crystal & case & functional & remark & zero-point energy of the transition state minus that of the reactant state, with hydrogen [eV] & ΔZPE of the forward barrier for D [eV] & change in reverse barrier height due to zero-point energy, H case [eV] & change in reverse barrier height due to zero-point energy, D case [eV] & ZPE correction to ΔE_rxn with ordinary hydrogen (protium) [eV] & ΔZPE of reaction for D [eV] \\
\hline
defect-free O site near the interface of SiO2 on the Si(110) substrate & 0.6 Å into the amorphous SiO2 from interface 2, total charge +1, reaction: H in a bond of the channel → H on the interface's O & r²SCAN & one path at one site in one model; may include a change elsewhere in the stack; only H's modes are counted; not checked against measurements & -0.082 & -0.058 & -0.181 & -0.128 & 0.099 & 0.070 \\
vacant N site close to the coherent, pseudomorphic Al0.25Ga0.75N/GaN(0001) interface & 0.9 Å into the GaN from interface 2, the N face, (000-1), of GaN against Al0.25Ga0.75N, total charge +2, reaction: H in the N vacancy → the vacancy + H on a nearby anion & r²SCAN & one path at one site in one model; only H's modes are counted; not checked against measurements & 0.011 & 0.008 & -0.154 & -0.109 & 0.165 & 0.116 \\
Ge dangling bond back-bonded to two Ge and one O near the HfO2/Ge(001) interface & 0.4 Å into the Ge from interface 2, the lower (001) face of Ge against HfO2, total charge 0, reaction: Ge-H → bare Ge + H in a nearby bond & r²SCAN & one path at one site in one model; only H's modes are counted; not checked against measurements & -0.066 & -0.046 & -0.046 & -0.032 & -0.020 & -0.014 \\
O dangling bond backed by a single Al near the interface of amorphous Al2O3 deposited on monolayer WSe2 & 1.1 Å into the amorphous Al2O3 from interface 2, total charge 0, reaction: O-H + H′2 → O-H′ + HH′ & r²SCAN+rVV10 & one path at one site in one model; only H's modes are counted; not checked against measurements & 0.059 & 0.041 & 0.058 & 0.041 & 0.001 & 0.001 \\
•As(Ga2As) dangling bond near the Al2O3/GaAs(001) interface with As termination & 1.2 Å into the GaAs from interface 1, the upper As-terminated (001) face of GaAs against Al2O3, total charge 0, reaction: among the atoms of As• + HCl, a step that breaks Cl-H and forms As-H & r²SCAN & one path at one site in one model; a more direct path may be much lower; only H's modes are counted; not checked against measurements & -0.017 & -0.012 & -0.017 & -0.012 & 0.000 & 0.000 \\
•Si≡Si_2O centre near the interface of Si(001)/SiO2/Al:HfO2 & 0.4 Å into the Si from interface 4, the lower (001) face of Si against SiO2, total charge 0, reaction: Si• + H2 → Si-H + H & r²SCAN & one path at one site in one model; the released atom ends up bonded, not free; an end point may not be fully relaxed; more than one step, with one saddle converged; the path dips below its start; the reactants have a lower arrangement; only H's modes are counted; the same calculation in HSE06 missed its lab check & -0.142 & -0.100 & -0.197 & -0.139 & 0.055 & 0.039 \\
oxygen vacancy near the interface between amorphous Al2O3 and ZnO(11-20) & 5.5 Å into the ZnO from interface 1, total charge +2, reaction: H in the O vacancy + H on a nearby anion → the vacancy + H2 & r²SCAN & one path at one site in one model; the reactants have a lower arrangement; only H's modes are counted; not checked against measurements & -0.135 & -0.095 & -0.013 & -0.010 & -0.122 & -0.086 \\